Calculated properties

With HSE06 hybrid DFT, we obtain for a defect pair of interstitial hydrogen and interstitial hydrogen in C-type Y<sub>2</sub>O<sub>3</sub> (charge -1, spin 1/2, about C3 symmetry, nucleus: O with 4 Y at 2.25 to 2.31 Å and 1 H at 2.53 Å, 2.53 Å from the atom with the most spin, mean of 3 alike) (remark: this charge is never the stable one) a ¹⁷O HFC principal value A<sub>ii</sub> (lowest in magnitude) of -4.55 MHz, a ¹⁷O A-tensor eigenvalue of intermediate magnitude of -4.63 MHz, a ¹⁷O A-tensor eigenvalue of largest magnitude of -27.5 MHz and a core spin-polarisation contribution to A<sub>iso</sub>(¹⁷O) of 6.30 MHz.
With r2SCAN-D4//ωB97X-D3(BJ), we obtain for the gas-phase proton-transfer reaction Ni(NH<sub>2</sub>)Cl + NH<sub>3</sub> → Ni(NH<sub>2</sub>)<sub>2</sub> + HCl (remark: the same calculation in ωB97M-V missed its lab check on transition metals' reaction enthalpies) a ΔH<sub>rxn</sub> at 298 K of 99.8 kJ mol⁻¹.
Calculations on gaseous Sb(iPr)Cl2 (name: dichloro(isopropyl)antimony) with binary-encounter-Bethe (BEB) theory on Hartree-Fock orbitals with an ωB97M-V threshold (remark: this method missed its lab check) yield a peak total electron-impact ionisation cross-section of 18.2 Å².
Calculations on a defect pair of tantalum at the hafnium position and nitrogen at the oxygen position in m-HfO<sub>2</sub> (charge -1, spin 1/2, on the O site with 4 Hf at a mean 2.20 Å, about C1 symmetry) with r2SCAN on HSE06 geometries yield an integrated spin density summed over all Hf sites of 0.14 electrons, an integrated spin density summed over all N sites of 0.03 electrons, an integrated spin density summed over all O sites of 0.23 electrons and an integrated spin density summed over all Ta sites of 0.60 electrons.
Calculations on the aqueous conversion of [Hf(HPO4)2(OH)(H2O)2]⁻ (pentagonal bipyramidal, singlet, ligand bound by 4 phosphoryl O, protonated at phosphoryl O ×2) to [Hf(HPO4)(H2PO4)(OH)2(H2O)2]⁻ (pentagonal bipyramidal, singlet, ligand bound by 3 phosphoryl O, protonated at phosphoryl O ×3) (balanced by liquid water; ligand, in any protonation state: phosphate) with PBE0-D3(BJ)/SMD//B3LYP-D4 with no outer waters (remark: not checked against measurements) yield a standard Gibbs energy change (ΔG°, 25 °C) of 9.8 kJ mol⁻¹.
With transition-state theory on r2SCAN+rVV10, we obtain for one Ar atom in WO<sub>3</sub> glass (at one cell's bottleneck, centred 2.71 Å from the nearest atom of the undisturbed glass, closest contact Ar to O 2.97 Å) (remark: not checked against measurements; a learned potential made the glass; its cells are open ones, with large voids; may hold only below about 10^5 Pa; a lower path may be missing; the top is approximate, as no saddle converged; uncertain by an order of magnitude or more; a real film may be far more permeable) a log_10 of the 25 °C dilute-gas permeability through that cell, expressed in mol s⁻¹ m⁻¹ Pa⁻¹ of -11.6.
With PBEsol on r2SCAN+rVV10 geometries, we obtain for (Nd, Al) co-substituted perovskite BaTiO<sub>3</sub> (2 Nd on Ba sites and 2 Al on Ti sites per 8 formula units) (one quasi-random cell, stress-free, space group Cm, pseudocubic axes a ≤ b ≤ c) (remark: not checked against measurements) a mean Born effective charge Z*<sub>aa</sub> of Nd of 4.30 e, a mean Born effective charge Z*<sub>bb</sub> of Nd of 4.09 e, an average Born effective charge of Nd along the c axis of 4.09 e, a mean Born effective charge Z*<sub>aa</sub> of Ba of 2.82 e, a mean Born effective charge Z*<sub>bb</sub> of Ba of 2.86 e and an average Born effective charge of Ba along the c axis of 2.86 e.
Calculations on a regular Si-O bond near the interface of Al2O3 on 4H-SiC(0001) (0.0 Å into the amorphous Al2O3 from interface 1, the Si face, (0001), of 4H-SiC against Al2O3, total charge 0, reaction: Si-O + H2 → Si-H + H-O) with r2SCAN + harmonic transition-state theory (remark: one path at one site in one model; only H's modes are counted; no tunnelling; not checked against measurements) yield a ratio of forward rate constants for H and D, k<sub>f</sub>(H)/k<sub>f</sub>(D), at 125 °C of 1.7, a ratio of forward rate constants for H and D, k<sub>f</sub>(H)/k<sub>f</sub>(D), at 400 °C of 1.8, a H/D KIE for the reverse step at 125 °C of 3.4 and a H/D KIE for the reverse step at 400 °C of 2.4.
Calculations on P42/nmc tetragonal ZrO<sub>2</sub>:(Al,Cl), Al on 6.25% of cation sites, Cl on 3.12% of anion sites (stress-free, one quasi-random Zr30Al2O62Cl2 cell) with HSE06 on r2SCAN+rVV10 geometries (remark: the same calculation in r2SCAN+rVV10 missed its lab check) yield an energy relative to the polar orthorhombic Pca2_1 phase of 7.9 meV per formula unit.
Calculations on the Au impurity on the (111) surface of Cu in Fm-3m (unreconstructed, with the B step (close-packed, with a triangular microfacet), on the vicinal (332) surface with terraces 11.7 Å wide, one Au per 7.6 Å of step, with Au in place of a top-layer Cu atom in the terrace's middle) with DFT (PBEsol) (remark: converged only to about 0.04 eV) yield a work-function shift Δφ with respect to the clean surface of 0.07 eV.
Calculations on Ir substituting for one Ru atom at a depth of 0.7 Å in Ru(10-10) with rev-vdW-DF2 yield a z(Ir) − z(top atoms of clean surface) of -0.65 angstrom, an off-center displacement of Ir of 0.04 angstrom, a shortest Ir–Ru distance of 2.63 angstrom, an atoms-in-molecules (AIM) charge of iridium of -0.38 e and a maximum host-atom displacement Δr<sub>max</sub> of 0.02 angstrom.
With r2SCAN with a full core hole, we obtain for an O atom (neighbours Zn at 1.92 Å (which has 3 O), Zn at 1.96 Å (4 O), Zn at 2.03 Å (4 O), Zn at 2.06 Å (5 O); 2.75 Å from the defect) at an O vacancy (charge +2; the missing O was bonded to 1 In and 3 Zn; nearest metals In at 2.3 Å, Zn at 2.4 Å, Zn at 2.5 Å, Zn at 2.7 Å and Zn at 3.3 Å) in amorphous oxide of In and Zn in the atomic ratio 1:2 (1 eV broadening, energy scale calibrated to ZnO's measured peak) (remark: such values missed their lab check; a learned potential made the glass) an O K-edge absorption onset at a cross section of 0.25 Mb of 532.05 eV, an O K-edge XAS centroid (528–548 eV) of 538.56 eV, an E<sub>peak</sub> (O K-edge XAS, peak 1 of 2) of 533.9 eV and an energy position of oxygen K-edge XANES peak 2 of 2 of 540.4 eV.
With HSE06 on r2SCAN+rVV10 geometries, we obtain for ZrO<sub>2</sub> in the antipolar Pbca structure, dual-substituted on the cation sublattice with 3.12% Si and 3.12% Ti (stress-free, one quasi-random Zr30SiTiO64 cell) (remark: not checked against measurements; the polar phase is strongly distorted) a shift of the highest occupied level from its position in the polar Pca2_1 phase, using anion alignment of 0.07 eV and a CBO with respect to the polar Pca21 phase, aligned at the anions of -0.19 eV.
With LAK on r2SCAN geometries, we obtain for a Ga atom (neighbours O at 1.82, 1.86 and 2.00 Å; nearest metal Zn at 2.55 Å; 1.9 Å from the defect) with the most spin in its sphere at an O vacancy holding one H (charge 0; as H on metal; the missing O was bonded to 1 In, 1 Ga and 2 Zn; nearest metals Zn at 1.9 Å, Ga at 1.9 Å, Zn at 2.4 Å, In at 2.4 Å and Ga at 2.6 Å) in amorphous In-Ga-Zn oxide (In:Ga:Zn = 3:2:1) (remark: not checked against measurements; a learned potential made the glass; the isotropic part lacks core polarization; this form is never the stable one in HSE06) an isotropic hyperfine coupling a<sub>iso</sub> of gallium-69 of 1956 MHz, a ⁶⁹Ga principal hyperfine coupling (smallest in magnitude) of 1871 MHz, a gallium-69 principal hyperfine parameter A of intermediate magnitude of 1875 MHz and a ⁶⁹Ga HFC tensor principal value of greatest magnitude of 2122 MHz.
Calculations on a vacancy of Zr in ZrSiO4 in I41/amd (charge -1, spin 1/2, about C1 symmetry, nucleus: Si with 4 O at 1.58 to 1.66 Å, 3.25 Å from the atom with the most spin) with PBEsol on HSE06 geometries (remark: this charge is never the stable one; the state is in doubt; the isotropic part lacks core polarization) yield a ²⁹Si isotropic hyperfine coupling constant of 3.50 MHz and a b(²⁹Si) (A∥ = a + 2b) of -0.24 MHz.
Calculations on nickel at the zirconium position in monoclinic ZrO<sub>2</sub> (net spin 1 μB at charge -1 and 2 μB at charge -2) with DD-r2SCAN (remark: such values missed their lab check) yield a vertical transition energy for radiative electron capture, initial charge state -1 of 3.20 eV and a vertical photoionization energy for electron emission from charge state -2 of 5.44 eV.
Calculations on the gas-phase dissociative ionization e⁻ + WO2(NEt2)2 → WO2(NEt2) + NEt2⁺ (rearranged) + 2 e⁻ with PBE0-D3(BJ)//ωB97X-D3(BJ) (remark: not checked against measurements) yield a thermodynamic energy threshold E<sub>thr</sub> at 0 K of 8.97 eV.
Calculations on the decomposition of surface-bound CH<sub>3</sub>CH<sub>2</sub>I to surface-bound CH<sub>2</sub>CH<sub>2</sub>I and H on Rh(111) with 9.9 coadsorbed CO per nm² (1.01 nm² cell) with harmonic transition-state theory on r2SCAN+rVV10//rev-vdW-DF2 (remark: the same calculation in rev-vdW-DF2 missed its lab check on clean surfaces' barriers; the slab's lower magnetic state isn't used) yield a log10 of the forward rate constant in s⁻¹ at 200 °C of -0.3, a log10 of the forward rate constant in s⁻¹ at 300 °C of 1.9, a log10 of the forward rate constant in s⁻¹ at 400 °C of 3.3, a 300 °C reverse rate constant per site at unit coverages, log10(k/s⁻¹) of 8.6 and a log10(reaction probability per collision from the gas) at 300 °C, site blocking by the layer ignored of -5.2.
Calculations on a surface O atom (bonded to Si, and to Zr of the adsorbate; 0.5 Å below the adsorbate-free surface's top heavy atom; one of 3 alike) beside the adsorbed product of the step O-H* + (O)2Zr(C5H5)(NMe2)* → (O)3Zr(C5H5)* + HNMe2 (earlier: ZrCp(NMe2)3 binds at O-H and loses NMe2 as HNMe2, then the grafted group loses NMe2 as HNMe2 to another O-H) on amorphous SiO<sub>2</sub> bearing 4.1 OH groups per square nanometer (coverage 0.69 per nm²) with PBEsol ΔSCF on r2SCAN+rVV10 geometries (remark: its lab check passed, but had no case like this; one small patch, and a learned potential made the glass; the surface is metastable, as it has a lower form; the product may have lower forms) yield a binding energy E<sub>b</sub> of the oxygen 1s level with respect to the vacuum level of the surface without adsorbates (calibrated to one measured line) of 536.99 eV and an O 1s binding energy shift relative to the substrate peak of -1.18 eV.
Calculations on the reaction Ge-Se + HBr → Ge-Br + H-Se of one molecule with one Ge-Se bond in GeSe<sub>2</sub> glass (at one 2.36 Å bond picked as typical, with the attacked Ge bonded to 4 Se, and the leaving Se to 2 Ge at an angle of 102° to the bond) with r2SCAN+rVV10 (remark: this method missed its lab check on reaction energies; a learned potential made the glass) yield an energy of the product minus that of the free molecule plus the empty glass of 0.33 eV.
Calculations on C_i defect near the interface of nitrided SiO<sub>2</sub> on the (11-20) face of 4H-SiC (2.3 Å into the 4H-SiC from interface 2, bonded to 1 C + 1 N + 1 Si at charge +2, bonded to 4 Si at charge -1) with HSE06 hybrid DFT (remark: one site in one model; its depth differs with its charge) yield a total spin magnetisation in charge state +2 of 0.00 μB, a minimum bond length at the C atom (C–N bond), charge state +2 of 1.326 angstrom and a net atomic charge on the C atom from IAO population analysis, charge state +2 of -0.06 e.
Calculations on the reaction Co* + H(Me2amd)(g) → Co(Me2amd)* + H* (on O) (Me2amd = N,N'-dimethylacetamidinate) at a top Co atom (originally bonded to 5 O) on clean (100) surface of CoO (1.42 nm² cell) with rev-vdW-DF2//r2SCAN+rVV10 (remark: not checked against measurements; a state may be metastable; its electronic state is in doubt) yield an energy of reaction for ligand uptake of -1.43 eV.
With r2SCAN+rVV10, we obtain for polar o-HfO<sub>2</sub> with 6.25% of the cations replaced by Sn ((001) film at +2% biaxial strain, one quasi-random Hf30Sn2O64 cell, uniform polarization reversal with oxygen crossing the cation planes, through Pbcm) an average volume per cation in the transition-state structure of 32.89 Å³ and a calculated electronic band gap (at the transition state) of 4.0 eV.
Calculations on a defect pair of a native oxygen interstitial and zirconium at the indium position in bixbyite In<sub>2</sub>O<sub>3</sub> (in its lowest form at each charge) with DD-r2SCAN (remark: not checked against measurements) yield a relaxation volume ΔV<sub>rel</sub> of the +1 charge state, Fermi energy at the valence band edge of 7.2 Å³, a relaxation volume for q = +1, E<sub>F</sub> at the CBM of 12.9 Å³, a minimum dE_f/dε over defect orientations for biaxial tensile strain in the (001) plane, q = +1, E<sub>F</sub> at the VBM of -104 meV/%, a maximum dE_f/dε over defect orientations for biaxial tensile strain in the (001) plane, q = +1, E<sub>F</sub> at the VBM of -54 meV/%, a lowest slope of formation energy vs. tensile strain among defect orientations, uniaxial stress along [110], charge +1, Fermi level at the valence band maximum of -61 meV/% and a formation energy change per unit tensile strain under [110] uniaxial stress, highest value over orientations, q = +1, E<sub>F</sub> at the valence band maximum of -9 meV/%.
Calculations on a C atom (in C7H19N2Sn; bonded to 3 H and C; one of 2 alike) of the adsorbed product of the step O-H* + Sn(iPr)(NMe2)3 → O-Sn(iPr)(NMe2)2* + HNMe2 on (0001) face of wurtzite-structure ZnO after hydroxylation, carrying 5.6 OH bridges per nm² (coverage 0.92 per nm²) with r2SCAN+rVV10 (remark: the slab has an unscreened polarization field; the product may have lower forms) yield a shortest C-H bond distance of 1.09 angstrom, a maximum bond distance r<sub>max</sub>(C–H) of 1.10 angstrom, a d(C–C) of 1.53 angstrom and a z coordinate relative to the highest non-hydrogen atom of the slab without adsorbate of 4.0 angstrom.
Calculations on a defect pair of an arsenic vacancy and beryllium at the gallium position in GaAs (charge 0) with r2SCAN meta-GGA (remark: the vacancy's electrons may be shared out unevenly) yield an average Bader charge of 2 As atoms 4.3 Å from the defect center of -0.66 e and an average Bader charge of 3 Ga atoms 4.8 Å from the defect center of 0.66 e.
With PBEsol on r2SCAN geometries, we obtain for scandium at the silicon position in NiSi<sub>2</sub> in Fm-3m (rich limits set by the pure elements or spontaneous vacancies, ignoring other compounds) (remark: not checked against measurements) a heat of solution of bulk scandium at the Ni-rich limit of -1.12 eV and a heat of solution of bulk scandium at the Si-rich limit of -0.45 eV.
With DD-r2SCAN, we obtain for a defect pair of zinc at the copper position and sodium at the copper position in Cu<sub>2</sub>O in Pn-3m (in its lowest form at each charge) (remark: not checked against measurements) a lowest principal value of the defect elastic dipole, q = +1, Fermi energy at the valence-band maximum (expansion positive) of 6.6 eV, a P<sub>2</sub> (principal elastic dipole components ordered P<sub>1</sub> ≤ P<sub>2</sub> ≤ P<sub>3</sub>, positive = expansive), q = +1, E<sub>F</sub> = E<sub>VBM</sub> of 7.7 eV and a largest principal value of the elastic dipole tensor in charge state +1 with the Fermi level at the VBM (positive for lattice expansion) of 9.1 eV.
With r2SCAN+rVV10, we obtain for the etch step *Ga + *NH + HF(g) + HF(g) → *Ga-F + *NH-H + HF(g) (HF splitting its H-F bond over Ga and NH, with a second HF as the proton's relay) on GaN(10-10), with one NH2 on each top Ga and one H on each top N (0.99 nm² cell) a position of the slab's highest filled level prior to reaction, with the vacuum level set to zero of -5.09 eV and a pre-reaction lowest unoccupied energy level of the slab with respect to vacuum of -2.53 eV.
With r2SCAN meta-GGA, we obtain for an H atom (of a hydroxyl; nearest O at 0.968 and 2.27 Å; its O has Ga at 1.93 Å (which has 5 O), Ga at 2.11 Å (4 O)) at interstitial H (charge -1; as a hydroxyl; nearest metals Ga at 2.4 Å, Ga at 2.6 Å, Zn at 2.7 Å, Ga at 3.0 Å and Ga at 3.2 Å) in amorphous Ga-Zn oxide (Ga:Zn = 5:1) (remark: such values missed their lab check, which had only other elements; a learned potential made the glass; metals trap two of the electrons; includes a lasting rearrangement of the glass) a nuclear quadrupole coupling constant C_Q of ²H of 0.291 MHz and a η<sub>Q</sub> of 0.09.
Calculations on interstitial antimony diffusion in Ti<sub>5</sub>Si<sub>3</sub> in P6<sub>3</sub>/mcm with PBEsol on r2SCAN geometries (remark: not checked against measurements) yield a migration energy along [001] of 3.03 eV, an upper bound on the barrier to 3D long-range migration, E<sub>m</sub> of 6.48 eV, a solution energy at the highest saddle point, relative to bulk Sb of 3.37 eV, an E<sub>int</sub> − E<sub>min</sub>, with E<sub>int</sub> for the true interstitial and E<sub>min</sub> for the lowest-energy form, on a host site of 0.96 eV and a diffusion barrier between interstitial sites, excluding paths that rest on a host atom's site of 2.07 eV.
Calculations on an ordered monolayer of the phosphonic acid C10H6F17O3P (R-PO(OH)2 → RPO3H* + ½ H2, R = 1H,1H,2H,2H-perfluorodecyl) on bare θ-TaN(0001), ending in Ta (3.36 molecules per nm², 1 per cell) with rev-vdW-DF2 (remark: not checked against measurements; the uncoated surface has a lower, rebuilt form; a packing that reacted further is lower, so the layer may not last) yield a monolayer formation energy per molecule from the uncoated substrate and the vapor (negative values favorable) of -3.50 eV and an area-normalized reaction energy with respect to the uncoated substrate and the vapor (negative values favorable) of -11.8 eV/nm².